crystal & space group & system & method & remark & specific surface energy [J/m2] & lab value \\
\hline
Al2NiTc2Cr4B6(010) & Cmmm & no spin & GGA-PBEsol & - & 2.42 & - \\
Bi2Ba4Te(312) & I-42d & - & r²SCAN & - & 0.53 & - \\
SnZnLi14(102) & P4/mmm & - & r²SCAN & - & 0.53 & - \\
Cu2Sb-type manganese aluminum germanide(110) & - & - & GGA-PBEsol & - & 1.65 & - \\
LaYO3 & R-3 & (10-14) surface & r²SCAN & - & 1.09 & - \\
CaBeC2O6(010) & Pc & - & r²SCAN & - & 0.53 & - \\
BaGeIrO6(10-13) & P-31c & - & r²SCAN & - & 0.71 & - \\
Ac2O2Se(201) & Pnma & - & r2SCAN+rVV10 & may be polar & 1.08 & - \\
SnInV6(011) & Amm2 & - & r²SCAN & - & 1.62 & - \\
SrO2 & P63/mmc & (10-11) surface & r²SCAN & - & 0.26 & - \\
ice VIII (H2O) & I41/amd & (100) surface & r²SCAN & - & 0.26 & H2O (ice, P63/mmc): mean surface energy 0.12 J/m² (273 K) \\
Al2Fe2Mn6Nb2TaZr2(211) & I-4 & - & r²SCAN & - & 2.14 & - \\
WPbBa2O6(210) & Fm-3m & - & r²SCAN & perhaps lowered by a distortion & 0.37 & - \\
Th2CuAgN2Te2(001) & P-4m2 & - & r²SCAN & may be polar & 1.31 & - \\
MgSiF6 & R-3 & (01-12) surface & r2SCAN+rVV10 & - & 0.63 & - \\
Nb2Fe2La2Ca3As2N6S(001) & I4/mmm & - & GGA-PBEsol & - & 0.64 & - \\
Al6CuPd3Fe2(11-20) & P-3m1 & - & GGA-PBEsol & - & 1.68 & - \\
Na2HgSn & Cmcm & (110) surface & r²SCAN & - & 0.33 & - \\
Al12Mn(310) & Im-3 & - & r²SCAN & - & 1.16 & - \\
antiperovskite MgCo3C & Pm-3m & (210) surface & GGA-PBEsol & - & 2.71 & - \\
Ti7NiN8(103) & P21/m & - & r²SCAN & - & 1.43 & - \\
ZnBeP2(100) & Pca21 & - & r²SCAN & - & 0.82 & - \\
CoBa4O4S(01-12) & P3m1 & - & r²SCAN & may be polar & 0.58 & - \\
SnHg2Sc(111) & P4/mmm & - & r2SCAN+rVV10 & - & 0.88 & - \\
Sn4Mn8Nb3Ta(210) & Pm-3m & - & r²SCAN & - & 1.54 & - \\
GaIr2RuMn4(001) & I-4m2 & - & r²SCAN & - & 1.89 & - \\
Rh2RbF6(111) & Fd-3m & - & GGA-PBEsol & - & 0.24 & - \\
Mn6TeO12(10-10) & R-3 & - & r²SCAN & - & 0.86 & - \\
AlGaMn6Nb2Hf2(20-21) & P-3m1 & - & r²SCAN & - & 2.19 & - \\
Ni4TiP2(201) & P42/mnm & - & r²SCAN & - & 1.95 & - \\
CoYSi(0001) & P63/mmc & - & r²SCAN & - & 1.54 & - \\
AlFe6Si(111) & P4/mmm & - & r²SCAN & - & 2.35 & - \\